[r²SCAN] InGa2AlAs4 (Amm2, #38): lattice constant a = 4.086 Å, lattice constant b = 8.170 Å, lattice constant c = 11.58 Å
[r²SCAN] Ti4MnIr, (110) film, about 8 Å thick, with Pt for the outermost Ir: work function = 4.31 eV
[PET-OMat-S (machine-learned potential)] ScFeRuCP (Cmc21, #36): formation energy = -0.65 eV per atom
[HSE06] Mg5ZnO6 (P-4m2, #115), (1 1 0) face, 4.0 Å thick: electron affinity = 2.87 eV